With PBEsol+DMFT, we obtain for FeCo2Ge4 [C2/m] (+0.8% biaxial strain in the (001) plane) a calculated band gap of 0.00 eV. Calculations on Ni2InSn3 [P4_2/mcm] with HSE06 yield a calculated band gap of 0.00 eV. With HSE06, we obtain for MnPtFe4 [Cmmm] a calculated band gap of 0.00 eV. Calculations on Rb3MnO4 [I-42m] (1 GPa) with DD-r2SCANH yield a calculated band gap of 5.66 eV.